First-principles data

When a neutral vacant As site (Va_As) in CuAsSe (space group Pbcn) (8d site (0.02, 0.35, 0.85), As-rich conditions) is calculated with r²SCAN (remark: ends as Cu on As's site beside a vacancy of Cu), the energy of formation is 0.04 eV.
We ran RPA+ on r²SCAN's orbitals on Agᵢ diffusion in rutile titanium(IV) oxide (1+ charge state) (remark: this method missed its lab check) and found that its barrier height for migration in the [0 0 1] direction is 0.41 eV.
When the (11-23) surface of huntite-type YGa3(BO3)4 (space group R32) (ending in O over 2 O, from the bulk band edges) is calculated with r²SCAN, the electron affinity χ is 1.97 eV.
When a (112̄2)-oriented paralstonite barium calcium carbonate surface (top layer O, then O, O and Ba₃C₂O₄, from the bulk band edges) is calculated with HSE06, the ionization potential (IP) is 6.57 eV.
We ran HSE06 on a random alloy of HgS0.381Te0.619 (space group P3221) and found that its separation between the VBM and the conduction-band M valley is 1.48 eV.
We ran r²SCAN+rVV10 with HSE06 band edges on a vacant I site (Va_I) in TaI₂Cl₂ (space group Immm) (4j, frac. coords. 0.5 0 0.19, atomic μ fixed by the host's decomposition phases) (remark: further charges may be stable) and found that its ΔH_f (E_F = E_VBM + E_g/2) is 1.29 eV.
When a (110)-oriented ordered In₀.₁₂₅Ga₀.₈₇₅As surface (space group F4̄3m) (top layer Ga₄As₄, then InGa₃As₄, from the bulk band edges) is calculated with r²SCAN, the electron affinity χ is 4.44 eV.
When WTe₂ (tungsten(IV) telluride) (space group R3m) is calculated with r²SCAN+rVV10, the monolayer thickness excluding van der Waals radii is 3.59 angstrom, the monolayer strain on release from the crystal is 0.0 %, the bulk interlayer spacing is 7.15 angstrom and the shortest interlayer contact distance d_min is 4.10 angstrom.
We ran HSE06 on interstitial Al in Dy2O3 (space group Ia-3) (remark: 4f levels left out) and found that its E(3+/2+) - E_VBM is 4.22 eV, its E_CBM - E(3+/2+) is 1.26 eV, its E(2+/+) - E_VBM is 4.69 eV, its E_CBM - E(2+/+) is 0.79 eV, its E(+/0) - E_VBM is 4.75 eV and its donor ionization energy (+/0) is 0.73 eV.
We ran r²SCAN on a (331)-oriented pyrochlore lanthanum stannate surface (top layer O, then O and La₃SnO₄ and, on the other side, top layer 2 O, then O) and found that its avg. surface energy γ_s is 1.42 J m⁻² and its tensile surface stress averaged over both faces and all in-plane directions is 1.2 N/m.
We ran r²SCAN+rVV10 on a (110)-oriented Hg₂CdTe₂Se surface (space group Cmc2₁) (top layer Cd, then HgTeSe) and found that its directionally averaged tensile surface stress is 0.3 N/m.
When Sbᵢ diffusion in hexagonal boron nitride (1- charge state) is calculated with HSE06 (remark: The lowest form's or the saddle's largest moves, in the smaller cell and then in HSE06, add up to over 0.8 Å, so HSE06's value is less sure), the barrier to migration along the (0 0 1) plane is 0.01 eV.
We ran HSE06 on a complex of a substitutional As impurity at the Ge site and a vacant Ge site (As_Ge–Va_Ge) in rutile germanium(IV) oxide (space group P4₂/mnm) (remark: As_Ge–v_Ge(+1) can rearrange into a lower defect; the host may rearrange around As_Ge–v_Ge(+1); As_Ge–v_Ge can rearrange into a lower defect) and found that its total magnetisation (charge state +1) is 2 μB.
When a substitutional Li impurity at the Cd site (Li_Cd) in MgCdZn₂Se₄ (space group I4̄2m) is calculated with r²SCAN+rVV10 with HSE06 band edges (remark: further charges may be stable), the number of singly occupied orbitals in the 0 charge state is 1 and the number of singly occupied orbitals in the -1 charge state is 0.00.
We ran RPA+ on r²SCAN's orbitals on Pᵢ diffusion in orthorhombic disilicon dinitride oxide (1- charge state) (remark: this method missed its lab check) and found that its barrier height for migration in the [0 0 1] direction is 1.28 eV.
When a (110)-oriented Sc₄As₃Se surface (space group Cmmm) (top layer half a layer of AsSe, then 2 Sc) is calculated with r²SCAN, the directionally averaged tensile surface stress is -0.4 N/m.